body-centered tetragonal In(110)/cubic BAs(100) junction, fit 4
functional: r2SCAN+rVV10
d_min (film–substrate): 2.38 angstrom
interface dipole: -1.15 eV

CdIn3GeN5 (C2221)
functional: DD-r2SCANH with spin-orbit coupling
excess of the smallest direct bandgap over the fundamental bandgap at the DD-r2SCANH level: 0.00 eV

PtTeS/HfSe2 vdW heterojunction
functional: HSE06 with r2SCAN's spin-orbit shift
computed band gap of the bottom layer: 1.13 eV
computed band gap of the top layer: 1.23 eV

(102)-oriented Be3ZnLi2B2O8 surface (P-4, No. 81)
functional: r2SCAN
specific surface energy: 1.03 J m-2

Fm-3m NaCl(110) on P-43m Cu3NbS4(110), fit 2
functional: r2SCAN+rVV10
d_min (film–substrate): 2.20 angstrom

cubic HoTe(100)/cubic BaSnO3(100) junction
functional: r2SCAN+rVV10
remark: this method failed a lab check: work of separation
work of separation: 3.79 J m-2

tetragonal Ti5Te4(100)/zinc-blende ZnTe(110) junction
functional: r2SCAN+rVV10
remark: this method failed a lab check: work of separation
work of separation: 0.157 J m-2

fcc Cu(111)/rock-salt MgO(100) junction
functional: r2SCAN+rVV10
d_min (film–substrate): 2.41 angstrom
interface dipole: 1.81 eV

AuW/a-ZrO2 gate stack
functional: r2SCAN
remark: a learned potential made the glass; this method failed a lab check: effective work function on HfO₂
effective work function: 4.43 eV

F-43m CdSe(110) on I-42d ZnSnSb2(110)
functional: r2SCAN+rVV10 with HSE06 band edges
valence band offset (film relative to the substrate): -1.36 eV
conduction band offset (film relative to the substrate): -0.329 eV

rock-salt MgO(100) on top of orthorhombic Sb2Se3(101)
functional: r2SCAN+rVV10 with HSE06 band edges
valence band offset (film relative to the substrate): -0.298 eV
conduction band offset (film relative to the substrate): 5.05 eV

tetragonal LaOF(001) on top of cubic SiGe(110), fit 2
functional: r2SCAN+rVV10 with HSE06 band edges
valence band offset (film relative to the substrate): -3.04 eV
conduction band offset (film relative to the substrate): 2.34 eV

In0.625Al0.375As/In0.1875Ga0.8125As0.1875Sb0.8125 heterostructure, coherently strained to (001)-oriented InP
functional: HSE06+SOC
conduction band offset (second layer relative to the first layer): 0.225 eV
valence band offset (first layer relative to the second layer): -0.935 eV
computed band gap of the first layer: 1.15 eV
computed band gap of the second layer: 0.438 eV

Ta7C3 (P63, No. 173)
functional: r2SCAN
mean atomic volume: 14.4 Å³ per atom

F-43m GaAs(110) on Fd-3m Si(100), fit 2
functional: r2SCAN+rVV10
d_min (film–substrate): 2.32 angstrom

Fm-3m LaMg3(111) on P63/mmc BN(0001)
functional: r2SCAN+rVV10
d_min (film–substrate): 2.95 angstrom
interface dipole: 0.493 eV

Hf(0001) bonded to Hf-terminated orthorhombic perovskite-structured SrHfO3(010)
functional: r2SCAN+rVV10
remark: this method failed a lab check: a work of adhesion's change between two substrates
work of separation: 1.92 J m-2
work of adhesion (limited to the metal's work of cohesion): 1.92 J m-2
contact angle θ: 96.5 deg

(221)-oriented Be2Ni3Zr surface (Cmmm, No. 65), no spin
functional: LDA
workfunction: 4.45 eV

cubic LiCl(100)/cubic BaTe(100) junction
functional: r2SCAN+rVV10
work of separation: 0.314 J m-2
d_min (film–substrate): 2.87 angstrom
interface dipole: 0.295 eV

Os/a-HfO2 gate stack
functional: r2SCAN
remark: a learned potential made the glass
work function of the metal surface exposed by separating the interface: 4.88 eV
unrelaxed work of separation: 2.29 J m-2

fcc Cu(110)/hexagonal Mg3BN3(10-12) junction
functional: r2SCAN+rVV10
d_min (film–substrate): 1.85 angstrom
interface dipole: 0.214 eV

orthorhombic LaInO3(110)/hexagonal GaN(11-20) junction
functional: r2SCAN+rVV10
work of separation: 1.99 J m-2
d_min (film–substrate): 1.86 angstrom
interface dipole: -1.22 eV

monoclinic HfTe3(001)/rhombohedral InF3(01-12) junction
functional: r2SCAN+rVV10
remark: this method failed a lab check: work of separation
work of separation: 0.229 J m-2

amorphous SiO2/HfO2 with an oxide layer of 50% Al and 50% P
functional: r2SCAN
remark: a learned potential made the glass
V_t shift: -0.025 V
thickness increase: 2.97 angstrom
formation energy per cation from the crystalline oxide: -0.285 eV